Computed values

- Pt2Si contact to InAlAs2(001): r2SCAN with HSE06 band edges (remark: this method failed a lab check: a barrier's change between two contacts on one III–V crystal; this method failed a lab check: a barrier's change between two nitrides or other such compounds on Si or Ge) φ_Bn 0.78 eV, φ_Bp 0.58 eV
- P63mc CdSe(11-20) covered by P213 PtAl(110): r2SCAN+rVV10 with HSE06 band edges (remark: this method failed a lab check: a barrier's change between two metals on one substrate) φ_Bn 0.43 eV, φ_Bp 1.03 eV
- YIr contact to GaN(000-1): r2SCAN with HSE06 band edges (remark: this method failed its lab check) φ_Bn 1.07 eV, φ_Bp 2.08 eV
- V3Pt contact to BAs(001): r2SCAN with HSE06 band edges (remark: this method failed its lab check) φ_Bn 1.12 eV, φ_Bp 0.64 eV
- amorphous Si1O1.22N0.52 on GaN: r2SCAN with hybrid band edges (remark: a learned potential made the glass; this method failed a lab check: barrier for electrons) conduction-band offset ΔE_c (barrier for electrons) 3.227 eV
- Pt on BeTe(001): r2SCAN with HSE06 band edges (remark: this method failed a lab check: a barrier's change between two contacts on one III–V crystal; this method failed a lab check: a barrier's change between two nitrides or other such compounds on Si or Ge) φ_Bn 2.10 eV, φ_Bp 0.30 eV
- Ni2Si contact to Si(111), with segregated Hf: r2SCAN with HSE06 band edges (remark: this method failed its lab check) φ_Bn 0.35 eV, φ_Bp 0.77 eV
- Pmn21 AgCd2GaS4(100) covered by R-3m LiPb(01-12): r2SCAN+rVV10 with HSE06 band edges (remark: this method failed a lab check: a barrier's change between two metals on one substrate) φ_Bn 0.21 eV, φ_Bp 2.01 eV
- As substituting for Si at the NiSi(010)/Si(001) interface, 1.69×10¹⁴ atoms/cm²: HSE06 (remark: a nearly equal site gives another shift; an idealized interface; the same calculation in r2SCAN failed its lab check) n-type Schottky barrier height 0.48 eV, Schottky barrier height for holes 0.67 eV
- Mo(110)/4H-SiC(0001) contact with Zr substituted for Mo at the interface, 1.22×10¹⁴ atoms/cm²: r2SCAN (remark: the cell has a built-in field; an idealized interface; this method failed its lab check on Si and Ge) n-type Schottky barrier height 1.72 eV, Schottky barrier height for holes 0.88 eV
- a-Y0.7Si0.3O1.41N0.16–SiGe3 interface: r2SCAN with hybrid band edges (remark: a learned potential made the glass; this method failed its lab check) conduction-band offset ΔE_c (barrier for electrons) 2.541 eV, valence-band offset ΔE_v (barrier for holes) 2.35 eV
- Mg(0001) on Y2SiO5(001) (X2 oxyorthosilicate structure): r2SCAN+rVV10 with HSE06 band edges φ_Bn 1.72 eV
- V2Ga5 contact to Ge(111): r2SCAN with HSE06 band edges (remark: this method failed its lab check) φ_Bn 0.73 eV, φ_Bp -0.07 eV
- ZrNi2Si2 contact to H-terminated diamond(001): r2SCAN with HSE06 band edges (remark: this method failed its lab check) φ_Bn 4.92 eV, φ_Bp 0.38 eV
- V(110) contact to 1L-WS2: r2SCAN+rVV10 with HSE06 band edges (remark: this method failed a lab check: a barrier's change between two contacts, against spectra) φ_Bn 0.851 eV, φ_Bp 1.216 eV
- R-3c AlF3(10-14) covered by P6/mmm LaCu2(10-10): r2SCAN+rVV10 with HSE06 band edges (remark: this method failed a lab check: a barrier's change between two metals on one substrate) φ_Bn 3.24 eV, φ_Bp 7.50 eV
- IrO2 on Ga2AsP(001): r2SCAN with HSE06 band edges (remark: this method failed a lab check: a barrier's change between two contacts on one III–V crystal; this method failed a lab check: a barrier's change between two nitrides or other such compounds on Si or Ge) φ_Bn 1.23 eV, φ_Bp 0.58 eV
- α-FeSi2 contact to Si(001): r2SCAN with HSE06 band edges (remark: this method failed its lab check) φ_Bn 0.70 eV, φ_Bp 0.42 eV; vs experiment: FeSi2 on Si: Schottky barrier for electrons = 0.84 eV (single crystal, film, (111) face, epitaxial tetragonal alpha-FeSi2, ideality factor 1.3, current-voltage)
- Pt substituting for Ni at the type-B NiSi2(111)/Si(111) interface, 1.95×10¹⁴ atoms/cm²: r2SCAN (remark: an idealized interface; this method failed its lab check) n-type Schottky barrier height 0.66 eV, Schottky barrier height for holes 0.12 eV
- Si(111)/CoSi2(111) heterointerface of type B with C atoms occupying Si sites, 1.95×10¹⁴ atoms/cm²: HSE06 (remark: another sort of site lies lower; a nearly equal site gives another shift; a lone dopant may differ; an idealized interface; the same calculation in r2SCAN failed its lab check) n-type Schottky barrier height 0.63 eV, Schottky barrier height for holes 0.53 eV
- HfNi2Ga on BAs(110): r2SCAN with HSE06 band edges (remark: this method failed its lab check) φ_Bn 1.60 eV, φ_Bp 0.16 eV
- Mo5Si3 contact to Si(111), with segregated In: r2SCAN with HSE06 band edges (remark: this method failed its lab check) φ_Bn 0.58 eV, φ_Bp 0.54 eV
- Cu contact to BeTe(001): r2SCAN with HSE06 band edges (remark: this method failed a lab check: a barrier's change between two contacts on one III–V crystal; this method failed a lab check: a barrier's change between two nitrides or other such compounds on Si or Ge) φ_Bn 1.77 eV, φ_Bp 0.64 eV
- TiO2-terminated cubic perovskite-structured BaTiO3(001) with a Rh(001) overlayer: r2SCAN+rVV10 with HSE06 band edges φ_Bn 0.39 eV
- Zn(10-10) contact to 1L-MoSi2N4: r2SCAN+rVV10 with HSE06 band edges (remark: this method failed a lab check: a barrier's change between two contacts, against spectra) φ_Bn 0.605 eV, φ_Bp 1.772 eV
- P63mc InN(10-10) covered by Cmcm CrB(010): r2SCAN+rVV10 with HSE06 band edges (remark: this method failed a lab check: a barrier's change between two metals on one substrate) φ_Bn -0.77 eV, φ_Bp 1.45 eV
- Nb contact to CdS(10-10): r2SCAN with HSE06 band edges (remark: this method failed a lab check: a barrier's change between two contacts on one III–V crystal; this method failed a lab check: a barrier's change between two nitrides or other such compounds on Si or Ge) φ_Bn 0.05 eV, φ_Bp 2.12 eV
- a-Al0.7Ge0.3O1.65–Ge interface: r2SCAN with hybrid band edges (remark: a learned potential made the glass; this method failed its lab check) conduction-band offset ΔE_c (barrier for electrons) 2.532 eV, valence-band offset ΔE_v (barrier for holes) 3.505 eV
- P4mm PbTiO3(100) covered by Cmcm TiSi2(010): r2SCAN+rVV10 with HSE06 band edges (remark: this method failed a lab check: a barrier's change between two metals on one substrate) φ_Bn 0.42 eV, φ_Bp 2.44 eV
- MnSi contact to Si(001), with segregated Te: r2SCAN with HSE06 band edges (remark: this method failed its lab check) φ_Bn 0.38 eV, φ_Bp 0.74 eV
- P6/mmm SrAg5(10-10) on P21212 As2SO6(001): r2SCAN+rVV10 with HSE06 band edges (remark: this method failed a lab check: a barrier's change between two metals on one substrate) φ_Bn 1.97 eV, φ_Bp 3.75 eV
- Ti2Pd3 contact to InAlAs2(110): r2SCAN with HSE06 band edges (remark: this method failed its lab check) φ_Bn 0.49 eV, φ_Bp 0.87 eV